HSE06 gives an O dangling bond (backed by one Ge) with added H near the interface of GeO2 on Ge(110) (1.6 Å into the amorphous GeO2 from interface 1) (remark: one site in one model; the defect moves or rebonds away from this site; its rebonding leaves an atom further out short of a bond; a lower structure may be missing; not checked against measurements) a binding energy of H referenced to interstitial H (5.6 Å into the amorphous GeO2), Fermi energy at the VBM of Ge, positive = bound of 1.51 eV and a H dissociation energy to an interstitial site 5.6 Å into a-GeO2, E_F at the germanium midgap (positive if bound) of 1.84 eV.